First-principles data

Fe₄CoNiPd₂Al₈ [I4/mmm, No. 139], element: Al, hole: whole
functional: r²SCAN, with a whole hole
remark: may be 1 to 2 eV off in a magnet with no gap
energy of the first inflection in the aluminum K-edge XANES in the full core-hole (FCH) approximation: 1559.4 eV
Al K-edge first-peak energy with a full core hole: 1565.0 eV
energy of the strongest Al K-edge peak (full core hole): 1565.0 eV

Ti₄Mn₄Al [R3̄, No. 148], element: Al, hole: whole
functional: r²SCAN, with a whole hole
remark: may be 1 to 2 eV off in a magnet with no gap
energy of the first inflection in the aluminum K-edge XANES in the full core-hole (FCH) approximation: 1558.4 eV
Al K-edge first-peak energy with a full core hole: 1563.4 eV
energy of the strongest Al K-edge peak (full core hole): 1567.9 eV